r2SCANh run on AcRa₂AsO₆ (Fm-3m, no. 225) finished: net magnetization = 0.00 μB per atom